Computed values

TASK gives substitutional P_Si near the interface of HfO2 with an Si(001) substrate (0.4 Å inside the Si from interface 1, where its top (001) surface meets HfO2) (remark: one site in one model; shallow levels aren't counted; includes a wider rearrangement of the stack) an equilibrium charge state at EF = E_VBM of Si of 1 e and a thermodynamically stable charge state for EF at the Si CBM of -1 e.
HISS predicts that an interstitial B atom close to the interface between SiO2 and Si(001) (model no. 2) (0.6 Å into the Si from interface 1, bonded to 2 O + 1 Si at charge +1, bonded to 2 O + 1 Si at charge -1) (remark: one site in one model; shallow levels aren't counted; includes a wider rearrangement of the stack) has an equilibrium charge state at EF = E_VBM of Si of 1 e and a thermodynamically stable charge state for EF at the Si CBM of 0.00 e.
HSE06 gives a Si vacancy near the interface of ZrO2/SiO2 on Si(001) (7.2 Å into the Si from interface 1, the upper (001) face of Si against SiO2, at a site bonded to 4 Si) (remark: one site in one model; shallow levels aren't counted; a nearby site is lower; a lower state of another sort isn't counted; the defect moves or rebonds away from this site) an equilibrium charge state at EF = E_VBM of Si of 1 e and a thermodynamically stable charge state for EF at the Si CBM of -2 e.
HSE06 predicts that nitrogen vacancy near the Si2N2O/Si(001) interface (3-coordinated site (all Si) in amorphous Si2N2O, 3.3 Å away from interface 1) (remark: one site in one model; shallow levels aren't counted) has an equilibrium charge state at EF = E_VBM of Si of 1 e and a thermodynamically stable charge state for EF at the Si CBM of -1 e.